DFT results

Crystal & Case & Functional & Remark & Integrated molar absorption coefficient summed over their IR stretching bands (after the step, field normal to the surface) [km/mol] \\
\hline
(OH + H)/Si(100)-(2×1) with one pair on every dimer and all pairs oriented alike along the row & those unreacted O-H bonds that were held in place (1 per cell) around the step O-H* + HfCl4 → O-HfCl3* + HCl, 1.2 nm² surface cell & finite-field PBEsol & not checked against measurements; the product may have lower forms; each bond is taken as a local mode & 9 \\